Computed values

monoclinic HfO2(001) fluorinated with 7.6 bridging F per nm², then with O replaced by 2 F at a density of 0.9 per nm², recoil ejection of HfF4 from the surface, outward-normal kick to the whole HfF4 group incl. shared ligands, 3 Hf-O and 3 F-Hf bonds to the surface, Hf 1.70 Å below the highest atom, 1.06 nm² cell, 0 K, one trajectory, 12.74 eV recoil
functional: r²SCAN molecular dynamics
remark: may be off, as the trajectory didn't conserve energy well
instantaneous restoring force experienced by the HfF4 moiety at time 193.33 fs: 0.41 eV/Å
instantaneous restoring force experienced by the HfF4 moiety at time 234.68 fs: 0.03 eV/Å